Computed values

Q: What does MACE-MPA-0 (machine-learned potential) give for FePtNi6 (Pmm2, No. 25) (-1.5% (001) biaxial strain)?
A: The volume per atom is 11.5 Å³/atom.